DFT results

When the recoil ejection of Cl from the surface of (111) face of silicon with Cl at a coverage of 2.6 nm⁻² substituting for H in an original termination of one H per outermost atom (4.929 eV Cl recoil perpendicular to and away from the surface, outermost site, 1 Cl–Si surface bond, cell area 1.15 nm², 0 K, one run) is calculated with r2SCAN molecular dynamics, the maximum attractive force on the departing Cl atom is 2.65 eV/Å, the upward shift of the chlorine atom where the force is largest is 0.51 Å, the polar angle of the outgoing velocity as the Cl comes free is 0 degrees, the kinetic energy of the outgoing chlorine atom transverse to the surface normal as it comes free is 0.00 eV, the slab kinetic energy as the Cl atom clears the surface is 0.20 eV and the largest displacement of any substrate atom when the chlorine atom breaks free of the surface is 0.36 Å.